We ran DFT (r2SCAN) on Ni8Zn (I4/mmm) and found that its calculated band gap Eg is 0.00 eV.
When Ni3Te2 (P21/m) is calculated with hybrid DFT (HSE06), the calculated band gap Eg is 0.00 eV.
We ran DFT (r2SCAN) on BaYAu2 (P4/mmm) and found that its calculated band gap Eg is 0.00 eV.
We ran r²SCAN+rVV10 on C10H12N2O10Zn2 (P2_1/c) and found that its calculated band gap Eg is 2.99 eV.